r2SCAN run on Ti₃NbSb (space group P-1, no. 2) finished: C11 = 193 GPa, C12 = 84.1 GPa, C13 = 80.6 GPa, C22 = 221 GPa, C23 = 76.8 GPa, C33 = 227 GPa
r2SCAN run on CsGaHP₃O₁₀ (space group P2/c, no. 13) finished: C46 = -8.1 GPa
r2SCAN+rVV10 run on Ge₂SiAs₃ (space group C2/m, no. 12) finished: C44 = 24.2 GPa, C55 = 20.5 GPa, C66 = 31.3 GPa, C15 = 15.2 GPa, C25 = 8.3 GPa, C35 = 19.3 GPa
r2SCAN run on YMgCu (space group C2/m, no. 12) finished: C44 = 49.2 GPa, C55 = 29.4 GPa, C66 = 28.2 GPa, C15 = 1.9 GPa, C25 = -4.6 GPa, C35 = 6.4 GPa
r2SCAN+U run on Fe₂GeO₅ (space group P-1, no. 2) finished: C11 = 262 GPa, C12 = 80.3 GPa, C13 = 98.4 GPa, C22 = 240 GPa, C23 = 93.1 GPa, C33 = 254 GPa
r2SCAN+rVV10 run on AlPSe₄ (space group I222, no. 23) finished: C11 = 96.7 GPa, C12 = 0.2 GPa, C13 = 7.7 GPa, C22 = 14.6 GPa, C23 = 11.1 GPa, C33 = 15.5 GPa
r2SCAN run on ZrMn₂P₂ (space group I4/mmm, no. 139) finished: C11 = 273 GPa, C12 = 91.0 GPa, C13 = 91.4 GPa, C33 = 161 GPa, C44 = 81.0 GPa, C66 = 116 GPa
r2SCAN+rVV10 run on Ba₂Ga (space group I4/mmm, no. 139) finished: C11 = 38.4 GPa, C12 = 13.3 GPa, C13 = 8.3 GPa, C33 = 16.6 GPa, C44 = 6.7 GPa, C66 = 18.0 GPa
r2SCAN+U+rVV10 run on CoSb₂O₃Br₂ (space group P-1, no. 2) finished: C44 = 3.4 GPa, C55 = 14.4 GPa, C66 = 15.6 GPa, C14 = 2.2 GPa, C15 = -1.5 GPa, C16 = -8.4 GPa
r2SCAN run on Y₂RhGa₂ (space group C2/m, no. 12) finished: C44 = 54.0 GPa, C55 = 46.2 GPa, C66 = 51.8 GPa, C15 = -8.3 GPa, C25 = 10.6 GPa, C35 = -1.9 GPa
r2SCAN run on SrP₃ (space group C2/m, no. 12) finished: C44 = 9.1 GPa, C55 = 38.1 GPa, C66 = 43.7 GPa, C15 = -6.4 GPa, C25 = 4.5 GPa, C35 = 9.3 GPa
r2SCAN+U run on Cr₄OF₁₁ (space group P1, no. 1) finished: C11 = 103 GPa, C12 = 60.2 GPa, C13 = -27.5 GPa, C22 = 148 GPa, C23 = -1.4 GPa, C33 = 188 GPa
r2SCAN run on RuRhCuGe (space group F-43m, no. 216) finished: C11 = 334 GPa, C12 = 185 GPa, C44 = 113 GPa
r2SCAN run on Cu2NiSnSe4 (space group C2) finished: C44 = 28.1 GPa, C55 = 23.7 GPa, C66 = 35.2 GPa, C15 = -10.5 GPa, C25 = -0.5 GPa, C35 = 11.8 GPa
r2SCAN+rVV10 run on Y₆CoBr₁₀ (space group P-1, no. 2) finished: C24 = 0.1 GPa, C25 = -0.9 GPa, C26 = -7.9 GPa, C34 = -9.6 GPa, C35 = -6.1 GPa, C36 = 1.4 GPa
r2SCAN run on WAlSi (space group Fdd2, no. 43) finished: C11 = 443 GPa, C12 = 126 GPa, C13 = 76.0 GPa, C22 = 471 GPa, C23 = 94.8 GPa, C33 = 361 GPa
r2SCAN run on SrLuCuS₃ (space group Cmcm, no. 63) finished: C44 = 3.2 GPa, C55 = 39.4 GPa, C66 = 49.1 GPa
r2SCAN+rVV10 run on Ba2OBr2 (space group Ibam) finished: C44 = 5.5 GPa, C55 = 16.1 GPa, C66 = 8.7 GPa
r2SCAN run on RhGeTe (space group Pbca) finished: C11 = 268 GPa, C12 = 68.5 GPa, C13 = 52.7 GPa, C22 = 240 GPa, C23 = 61.1 GPa, C33 = 203 GPa
r2SCAN run on LaCrB4 (space group Pbam) finished: C11 = 418 GPa, C12 = 35.7 GPa, C13 = 91.3 GPa, C22 = 409 GPa, C23 = 98.8 GPa, C33 = 323 GPa
r2SCAN run on NbMo2 (space group I4/mmm) finished: C11 = 435 GPa, C12 = 145 GPa, C13 = 147 GPa, C33 = 413 GPa, C44 = 82.3 GPa, C66 = 81.7 GPa
r2SCAN+rVV10 run on monoclinic K₂SnCl₆ finished: C11 = 24.7 GPa, C12 = 10.5 GPa, C13 = 16.5 GPa, C22 = 21.5 GPa, C23 = 13.1 GPa, C33 = 24.7 GPa
r2SCAN run on SrCuInS3 (space group P21/m) finished: C11 = 77.2 GPa, C12 = 34.0 GPa, C13 = 45.2 GPa, C22 = 117 GPa, C23 = 35.9 GPa, C33 = 109 GPa
r2SCAN run on CaZnSi (space group P63/mmc) finished: C11 = 166 GPa, C12 = 27.8 GPa, C13 = 29.3 GPa, C33 = 73.4 GPa, C44 = 41.3 GPa